Calculated properties

## thermal ALD TiSi₂ from TiF₄ + SiH₃CH₃ (in that order) on Si/Ti-terminated C54-TiSi₂(131), a < b < c convention, doses: 10 Pa for 2 s then 100 Pa for 10 s, with 5 s purges
a mean-field microkinetic model on rev-vdW-DF2 (worse than guessing on published processes) results
remark: this model missed its lab check; some by-products' volatility is assumed; saturation is unsure, as dense layers rebuild the surface; no growth of TiSi2, with solid C favoured; that may be false, as this functional puts deposition too far uphill
net GPC (Si, 400 °C): 0.00 atoms/nm²
net GPC (Ti, 400 °C): 0.00 atoms/nm²